DFT results

rev-vdW-DF2 gives a two-dimensional crystal of GaS (in-plane εxx = εyy = -1.5%) an EA of 3.7 eV.

LDA predicts that a two-dimensional crystal of CdSeMoO6 has an EA of 5.5 eV.

HSE06 predicts that a sheet of Ti2N2ClBr (remark: doubtful) has an EA of 5.5 eV.

r2SCAN gives a two-dimensional crystal of MnCl3 an EA of 6.4 eV.

PBEsol predicts that a two-dimensional crystal of SnSiO3 has an EA of 1.9 eV.

PBEsol gives a two-dimensional crystal of Al2SeS (in-plane εxx = εyy = -0.75%) (remark: doubtful) an EA of 4.1 eV.

PBE0@PBE gives a two-dimensional crystal of GeBi2Te4 (uniaxially strained by -1% along a shortest lattice vector) (remark: doubtful) an EA of 3.8 eV.

PBEsol gives a two-dimensional crystal of ZrSnS4 (uniaxial strain of +0.75% in the sheet plane, transverse to the shortest primitive vector) an EA of 6.3 eV.

PBEsol predicts that a sheet of WMoTe4 (+0.5% biaxial strain in its plane) has an EA of 3.7 eV.

rSCAN gives a two-dimensional crystal of Cd2PI (at the lattice parameters of Cd2AsI) an EA of 3.9 eV.

r2SCAN predicts that a two-dimensional crystal of Sn2GeMgO4 (remark: doubtful) has an EA of 2.0 eV.

optB86b-vdW predicts that a two-dimensional crystal of In3Se2S (in-plane εxx = εyy = +1.5%) (remark: doubtful) has an EA of 4.9 eV.

HSEsol predicts that a two-dimensional crystal of HfS2 (at the lattice parameters of TiS2) has an EA of 5.3 eV.

r2SCAN gives a sheet of HgBr2 an EA of 4.8 eV.

HSE06@PBE predicts that a two-dimensional crystal of CdTeMoO6 (in-plane εxx = εyy = +1.5%) has an EA of 4.0 eV.

HSE06 gives a two-dimensional crystal of SnSSe (in-plane εxx = εyy = -1.2%) (remark: doubtful) an EA of 4.7 eV.

revPBE+D3(BJ) gives a sheet of In2GaAlSe6 an EA of 4.2 eV.

PBE gives a two-dimensional crystal of SnBi2Te4 an EA of 4.3 eV.

HSE06@PBE predicts that a sheet of WMo2S6 has an EA of 3.8 eV.

PBE gives a sheet of V2MoO8 (+0.5% uniaxial strain along a shortest lattice vector) (remark: doubtful) an EA of 7.2 eV.

PBEsol gives a sheet of GeSe an EA of 3.4 eV.

PBEsol predicts that a two-dimensional crystal of AsP (in-plane εxx = εyy = +0.75%) has an EA of 3.9 eV.

r2SCAN predicts that a two-dimensional crystal of InGaSSe (in-plane εxx = εyy = -1%) has an EA of 4.0 eV.

SCAN gives a two-dimensional crystal of BiSbSeTe2 (in-plane εxx = εyy = -1%) an EA of 4.4 eV.

revPBE predicts that a two-dimensional crystal of GeSb2Te4 (remark: doubtful) has an EA of 4.2 eV.

PBEsol predicts that a sheet of Bi3SbTe6 (+1.6% biaxial strain in its plane) has an EA of 4.7 eV.

revTPSS predicts that a two-dimensional crystal of GaTe (at the lattice parameters of GaSe) has an EA of 3.6 eV.

PBE predicts that a sheet of BiNbS2Se2 (+4.5% biaxial strain in its plane) (remark: doubtful) has an EA of 5.1 eV.

PBE gives a two-dimensional crystal of WSeTe (in-plane εxx = εyy = -1.2%) an EA of 3.4 eV.

HSE06 gives a two-dimensional crystal of As3In2GaSe6Te3 (at the lattice parameters of Sb3In2GaSe6Te3) (remark: doubtful) an EA of 4.2 eV.

HSE06 predicts that a sheet of SnSe2 (on the lattice of PtSe2) has an EA of 4.9 eV.

r2SCAN predicts that a two-dimensional crystal of HfTiSe4 has an EA of 5.4 eV.